At the DFT (r2SCAN) level, tetragonal Fe2TaTi (space group P4/mmm, No. 123) shows a position of the reflectivity dip of 420 nm and a reflectance at the dip of 51 %.
At the DFT (r2SCAN) level, tetragonal AgMn2Zr3 (space group P4/mmm, No. 123) shows a width of the energy range where the principal components of Re ε differ in sign of 0.00 eV and an average interband dielectric loss factor ε″ over the 800–2500 nm band of 30.
According to DFT (r2SCAN), monoclinic Ir8Ca4P7 (space group P21/m, No. 11) has a reflectance at 450 nm of 43 %, a reflectance at 550 nm of 46 %, a reflectance at 633 nm of 45 % and a reflectance at 650 nm of 45 %.
According to r²SCAN+rVV10, orthorhombic BiLiO2 (space group Ibam, No. 72) has an avg. Bader charge (Li) of 0.89 e, an avg. Bader charge (Bi) of 1.78 e and an avg. Bader charge (O) of -1.33 e.
At the r²SCAN+rVV10 level, hexagonal Bi2CoHo6 (space group P-62m, No. 189) shows a n(Ho 5d) per atom summed over filled states of 2.1, a centroid of the occupied Ho 5d PDOS (E_F = 0) of -1.69 eV, a n(Co 3d) per atom summed over filled states of 7.8, a centroid of the occupied Co 3d PDOS (E_F = 0) of -1.76 eV, a n(Bi 6s) per atom summed over filled states of 1.6 and a centroid of the occupied Bi 6s PDOS (E_F = 0) of -11.42 eV.
At the r²SCAN+rVV10 shifted to the HSE06 gap level, C16H16CaO5S (space group Cmc21) shows a RI at 589 nm (along a) of 1.72, a n_b(589 nm) of 1.77 and a refractive index along the c axis at 589 nm of 1.71.
At the DFT (r2SCAN) level, Zr5CuZn4 (space group P4/mmm) shows an ε_2 at 0.5 eV excluding the intraband (Drude) term of 54, an ε_2 at 0.75 eV excluding the intraband (Drude) term of 41, an ε_2 at 1 eV excluding the intraband (Drude) term of 30, an ε_2 at 1.25 eV excluding the intraband (Drude) term of 25, an ε_2 at 1.5 eV excluding the intraband (Drude) term of 23 and an ε_2 at 2 eV excluding the intraband (Drude) term of 25.
At the DFT (r2SCAN) level, orthorhombic Pu2TlLiS4 (space group Cmcm, No. 63) shows an a-axis hole effective mass of 3.0 m0.
According to r²SCAN+rVV10, cubic Ca4P (space group Pm-3m, No. 221) has an average Bader volume of Ca of 33.9 Å³ and an average Bader volume of P of 45.4 Å³.
According to DFT (r2SCAN), tetragonal GaZn4Au3 (space group P4/mmm, No. 123) has a position of the reflectivity dip of 680 nm and a reflectance at the dip of 74 %.
According to DFT (r2SCAN), tetragonal ordered SrAg2Sb0.5As1.5 (space group P-4m2, No. 115) has a DOS at the Fermi level (SOC included) of 0.25 per eV per atom.
At the r²SCAN+rVV10 level, monoclinic TlAuK2O (space group P21/m, No. 11) shows an E(VB) − E(VB−1) of 1.13 eV.